First-principles data

Hf in P6₃/mmc, No. 194, Ni interstitial
functional: RPBE on r2SCAN geometries
remark: not checked against measurements
solution energy of Ni relative to bulk Ni: 1.18 eV

bare amorphous Al2O3, N atom (bonded to 2 C and Si, and to Al of the surface) of intact adsorbed SiMe3(NMe2), coverage 0.90 per nm²
functional: PBEsol ΔSCF on r2SCAN+rVV10 geometries
remark: its lab check passed, but had no case like this; one small patch, and a learned potential made the glass; at best metastable, as a reacted form is lower
N 1s binding energy (referenced to the vacuum level of the adsorbate-free surface, calibrated to one measured line): 405.59 eV

4H-SiC in P63mc, As on Si's site next to Be on Si's site, 4H polytype, charge 0, spin 1/2, on the hexagonal site of Si and the quasi-cubic site of Si, about C1 symmetry, nucleus: Si with 4 C at 1.86 to 1.90 Å, 1.86 Å from the atom with the most spin, the 2nd highest in isotropic coupling's size of 3 such
functional: PBEsol on HSE06 geometries
remark: the isotropic part lacks core polarization
A_iso(²⁹Si): 17.0 MHz
A_dip(²⁹Si) (A∥ = A_iso + 2A_dip): 0.28 MHz

gaseous GaMe(OH)2, name: dihydroxo(methyl)gallium
functional: binary-encounter-Bethe (BEB) theory on G0W0 levels//ωB97X-D3(BJ)
remark: not checked against measurements
ionization rate constant K_iz for Maxwellian electrons at T_e = 2 eV: 1.4e-16 m³/s
ionization rate constant K_iz for Maxwellian electrons at T_e = 3 eV: 1.4e-15 m³/s
ionization rate constant K_iz for Maxwellian electrons at T_e = 5 eV: 1.1e-14 m³/s
ionization rate constant K_iz for Maxwellian electrons at T_e = 10 eV: 6.1e-14 m³/s

zinc-blende GaAs, W on the Ga site, in its lowest form at each charge
functional: DD-r2SCAN
remark: the spin is unsure
P_min (q = 0), lowest principal value of the elastic dipole tensor P_ij (P > 0 for expansion): 1.2 eV
middle principal value of the elastic dipole tensor P_ij at q = 0 (positive = expands the crystal): 1.2 eV
largest eigenvalue of the defect force-dipole tensor at charge 0 (positive when the defect expands the lattice): 2.5 eV

SiHCl₃* → SiHCl₂* + Cl* step on a CoSi(100) slab with Co/Si termination and 1.3 iPr-amd per nm² already adsorbed, 1.56 nm² cell, iPr-amd: N,N'-diisopropylacetamidinate
functional: harmonic transition-state theory on r2SCAN+rVV10//rev-vdW-DF2
remark: the same calculation in rev-vdW-DF2 missed its lab check on clean surfaces' barriers; the saddle is mainly another motion than the bond's breaking; the slab's lower magnetic state isn't used
base-10 logarithm of the forward reaction rate constant in s⁻¹ at 200 °C: 10.9
base-10 logarithm of the forward reaction rate constant in s⁻¹ at 300 °C: 11.2
base-10 logarithm of the forward reaction rate constant in s⁻¹ at 400 °C: 11.4
log10 of the reverse reaction rate per site in s⁻¹ at unit coverages and 300 °C: -5.5

reaction Mo(NH2)Cp2* + H* → Mo(NH2)(Cp)* + CpH* on Mo/N-terminated β-Mo2N(001)
functional: harmonic transition-state theory on optB88-vdW//rev-vdW-DF2
remark: the same calculation in rev-vdW-DF2 missed its lab check on barriers; an adsorbate's ring lies on the surface, and has nearly left its metal; only an estimate, as no saddle converged
common logarithm of the rate constant of the forward reaction in s⁻¹ per site, at 200 °C and unit coverages: -7.4
common logarithm of the rate constant of the forward reaction in s⁻¹ per site, at 300 °C and unit coverages: -3.9
common logarithm of the rate constant of the forward reaction in s⁻¹ per site, at 400 °C and unit coverages: -1.4

AuAl₂ in Fm3̄m, No. 225, Li diffusion by exchange with a vacancy, on Al's site, paired with a vacancy of Al
functional: PBEsol on r2SCAN geometries
remark: not checked against measurements; activation energies built on it missed their lab check
3D migration barrier: 1.07 eV
energy of the highest solute–vacancy exchange transition state above the lowest-energy solute–vacancy pair: 0.55 eV

clean Pt(111), ordered monolayer of the alkyne C6H10 (R-C≡CH → RCC* + ½ H2, R = butyl)
functional: optB88-vdW on rev-vdW-DF2 geometries
remark: this kind of calculation missed its lab check; at one density or more, includes a rearrangement of the surface
grafting density giving the lowest per-molecule energy (of 3.75, 4.28 and 5): 4.28 molecules/nm²

a-In–Ga–Zn–O with cation ratio In:Ga:Zn = 3:2:1, O atom (bonded to 2 In, 1 Ga and 1 Zn; 3.53 Å from the defect) at interstitial H (charge +1; as a hydroxyl; nearest metals Ga at 2.4 Å, In at 2.6 Å, Ga at 2.7 Å, Ga at 2.7 Å and In at 3.2 Å)
functional: DFT (r2SCAN)
remark: such values missed their lab check; a learned potential made the glass
¹⁷O C_Q: 3.10 MHz
quadrupolar asymmetry: 0.62

polar orthorhombic (Pca21) HfO2 with Y on 6.25% of the cation sites and V on 6.25% of the cation sites, stress-free, one quasi-random Hf28Y2V2O64 cell, single domain, axis 1 the long one and 3 along the polarization as counted from fluorite
functional: DFT (LDA)
remark: not checked against measurements; functionals disagree widely
piezoelectric charge constant d33: -5.6 pm/V
substrate-clamped piezoelectric response d33,f along c: -7.33 pm/V

NbC in Fm3̄m, No. 225, N interstitial, another low site, N takes a site of C and pushes that atom out, N next to 6 Nb and 1 C, host C displaced off the lattice sites, 0.21 Å from the nearest ideal C site
functional: DFT (r2SCAN)
remark: not checked against measurements
relative energy E_rel with respect to the site most favoured by r2SCAN (N with 1 neighbouring C, no zero-point correction): 0.07 eV